Calculated properties

formula; space group; method; result
K₄ZnBi₂; R-3m, #166; r²SCAN; highest zone-center phonon frequency of the computed cell 255.2 cm⁻¹
La₂Co₄Sb₃As; Amm2, #38; LDA; calculated E_g 0.00 eV